Calculated properties

Task: estimate the r2SCAN meta-GGA result for Al substituting for V in AlB2-type VB2 in P6/mmm (1 in 8).
Answer: a 2.982 Å, unit-cell parameter c 3.046 Å, avg. dopant–NN distance (12 neighbors) 2.298 Å and volume change per atom 0.651 %

Task: estimate the rVV10 result for a neutral Sn interstitial in CaSn2S5 in Pmmn (32-atom cell, from the pure elements).
Answer: E_form -0.5 eV

Task: estimate the r2SCAN meta-GGA result for the (010) surface of Y2ScRh3 in Cmmm (14.1 Å film).
Answer: average distance from each atom to its closest neighbor 2.798 Å, distance between the top and bottom atomic planes of the slab 11.89 Å and closest atom–atom distance 2.629 Å

Q: What does DFT (PBEsol) give for a (001) surface slab of CaIn2Ir4Ge4 (thickness ≈ 13 Å, indices referred to the ordered cell, Sn substituted for the outermost Ge)?
A: The average distance from each atom to its closest neighbor is 2.533 Å, the thickness d from the bottommost to the topmost atom is 12.90 Å and the nearest-neighbour separation between a substitutional atom and the host film is 2.699 Å.

Q: What does r2SCAN meta-GGA give for the neutral Ba vacancy (V_{Ba}) in BaCuSnSb in P2_1/m, #11 (calculated in a cell of 32 atoms)?
A: The electronic DOS in a window of about ±0.4 eV centered on the Fermi energy is 0.384 states/eV per atom.

Measurements on undoped MgTe (β, wurtzite, P63mc) find a band gap of 3.49 eV (direct).
Q: What does DFT-LDA give for a Hg dopant on a Mg site (Hg_{Mg}) in wurtzite MgTe (1-in-18 replacement)?
A: The theoretical maximum bandgap in the neighbourhood of the Fermi energy is 1.844 eV and the theoretical HOMO-LUMO energy gap ΔEHL is 1.844 eV.

Task: estimate the r2SCAN meta-GGA result for a Mg dopant on a Zn site (Mg_{Zn}) in ZrCo2Zn in P4/mmm, #123 (1-in-8 replacement).
Answer: energy of substitution 0.6 eV

Q: What does r2SCAN meta-GGA give for Sr6LiMgPd6 in C2/m, #12?
A: The density ρ is 5.499 g/cm^3, the average distance from each atom to its closest neighbor is 2.893 Å, the a is 11.24 Å, the lattice constant b is 4.414 Å, the unit-cell parameter c is 14.56 Å and the β (conventional cell) is 90.31 degrees.

Task: estimate the rev-vdW-DF2 result for HfW4O12 in I4/mmm, #139.
Answer: electronic DOS in a window of about ±0.4 eV centered on the Fermi energy 0.290 states/eV per atom

Q: What does MACE-MPA-0+D3(BJ) (machine-learned potential) give for the (001) surface plane of LuInO3 in Pnma, #62 (film thickness 10.8 Å)?
A: The surface energy per unit area is 1.7 J/m².

Task: estimate the r2SCAN meta-GGA result for In4SbTe3 in I4/mmm, #139.
Answer: theoretical band-gap energy 0.0 eV

Task: estimate the HSE06 hybrid DFT result for an As dopant on a W site (As_{W}) in wolframite-type ZnWO4 (1-in-4 replacement).
Answer: theoretical maximum bandgap in the neighbourhood of the Fermi energy 3.248 eV, theoretical HOMO-LUMO energy gap ΔEHL 0.303 eV, total spin magnetic moment of the cell 1 μ_B and largest local spin magnetic moment μ_spin 0.282 μ_B

Task: estimate the r2SCAN+SOC result for neutral antisite Ag on the In sublattice (Ag_{In}) (5-fold site) in Ba2AgIn3Sn4 in P-4m2, #115 (calculated in a cell of 30 atoms).
Answer: electronic DOS in a window of about ±0.4 eV centered on the Fermi energy 0.328 states/eV per atom

Task: estimate the r2SCAN meta-GGA result for Rh8Al in I4/mmm, #139.
Answer: electronic DOS in a window of about ±0.2 eV centered on the Fermi energy 1.431 states/eV per atom

Q: What does DFT-LDA give for Nb4AlC3 in P6_3/mmc, #194?
A: The electronic DOS in a window of about ±0.4 eV centered on the Fermi energy is 0.313 states/eV per atom.

Task: estimate the r2SCAN meta-GGA result for a Bi dopant on a Ge site (Bi_{Ge}) in GeSi11 in C222, #21 (1-in-4 replacement).
Answer: theoretical maximum bandgap in the neighbourhood of the Fermi energy 0.586 eV and theoretical HOMO-LUMO energy gap ΔEHL 0.000 eV